Task: estimate the LDA on r²SCAN+rVV10 geometries result for a freestanding (011)-oriented HfO$_2$ thin film 8 cation layers thick, cut from the ferroelectric orthorhombic Pca2_1 phase (c as the polar axis, biaxial strain of +1.5%, no adsorbates) (remark: not checked against measurements; includes the effect of the field from its faces' net charge; it may have no barrier to the lower form; only metastable).
Answer: excess energy per surface area (mean of both faces, relative to the equally strained crystal) 1.913 J/m² and energy relative to the bulk monoclinic (P21/c) phase without strain 655.8 meV per cation

Q: What does PBEsol with a finer k-mesh on r²SCAN+rVV10 geometries give for a shorted capacitor of tetragonal (P4mm) PbTiO3 (001) between RuO2-ended SrRuO3(001) electrodes (17 cation planes thick, ending in PbO, at -1% biaxial strain, cubic perovskite SrRuO3 strained to fit the film, abrupt single-domain model) (remark: the same calculation in HSE06 missed its lab check; sensitive to spin; carriers spilled into the film in r2SCAN+rVV10, so barriers and fields reflect a pinned band edge, not the interface)?
A: The electron barrier (interface that the polarization points away from) is 1.08 eV, the electron barrier (interface that the polarization points toward) is -0.15 eV, the hole barrier (interface that the polarization points away from) is 0.57 eV and the hole barrier (interface that the polarization points toward) is 1.80 eV.

Q: What does r2SCAN give for an O atom (bonded to 2 Ga and 2 Zn; 2.71 Å from the defect) at interstitial H (charge -1; as H on metal; nearest metals Zn at 1.6 Å, Ga at 2.2 Å, Ga at 2.4 Å, Ga at 2.9 Å and Ga at 3.0 Å) in Ga-Zn-O in the amorphous phase (Ga:Zn at. ratio 1:1) (remark: not checked against measurements; a learned potential made the glass; usually not the lowest form at this charge; without the cell's charged background, about 0.2 eV higher per unit of positive charge; with the core hole its sign may differ)?
A: The initial-state O 1s binding-energy shift (relative to its element's mean in the defect-free film) is 0.47 eV and the initial-state O 1s binding-energy shift (relative to the same atom without the defect) is -0.23 eV.

Task: estimate the harmonic transition-state theory on rev-vdW-DF2 result for the reaction Mo(CH3NCH2)(N(CH3)2)* → Mo(N(CH3)2)* + CH3NCH2* on Si-terminated tetragonal MoSi2(112) (remark: this method missed its lab check on barriers).
Answer: log10 of the forward rate constant in s⁻¹ (200 °C) 0.8, log10 of the forward rate constant in s⁻¹ (300 °C) 3.1, log10 of the forward rate constant in s⁻¹ (400 °C) 4.8 and log10 of the backward rate constant in s⁻¹ (300 °C, per site at unit coverages) 7.2

Task: estimate the HSE06 (relaxed in HSE06) result for fluorine interstitial (F_i) in amorphous In-Ga oxide with In:Ga = 1:5 (site where it relaxes to a fluoride ion in the -1 charge state, F coordinated to Ga (1.96 Å) and In (2.22 Å), Fermi level at the CBM, relative to ½F$_2$) (remark: a learned potential made the glass; not checked against measurements; one site in one model).
Answer: formation energy (charge -1) -3.12 eV

Task: estimate the LAK on r²SCAN geometries result for the 84 O atoms in amorphous Ga-Zn oxide (Ga:Zn = 1:2) (defect-free, quenched sample 1) (remark: such values missed their lab check; a learned potential made the glass).
Answer: mean size of the quadrupole coupling C_Q of ¹⁷O (over all) 3.37 MHz, mean size of the quadrupole coupling C_Q of ¹⁷O (over the 40 bonded to 3 metals) 4.29 MHz and mean size of the quadrupole coupling C_Q of ¹⁷O (over the 44 bonded to 4 metals) 2.53 MHz

Q: What does r²SCAN+rVV10//rev-vdW-DF2 give for ring cleavage of surface-bound cyclo[C(O)CCHCHCH] to give the open-chain species CHCHCHCCO* on Cu(111) (remark: the same calculation in rev-vdW-DF2 missed its lab check)?
A: The activation barrier from the adsorbed reactant is 1.46 eV.

Q: What does r²SCAN+rVV10 give for a parallel bilayer of MoS2 with its upper layer shifted 1/6 of the cell's long diagonal from AbA AbA stacking (under a vertical pressure of 2 GPa, sites lettered from the bottom, anions in capitals, AbA BcB is at 1/3) (remark: not checked against measurements)?
A: The energy (enthalpy) relative to AbA BcB stacking is 79.55 meV per unit cell, the interlayer spacing between the facing atomic planes is 3.228 Å and the electrostatic potential step (vacuum above minus below) is -15.0 mV.